First-principles data

crystal; space group; functional; average net Bader charge per Pt atom [e]; average net Bader charge per F atom [e]
PtF5; P2_1/c; r2SCAN+rVV10; 2.27; -0.45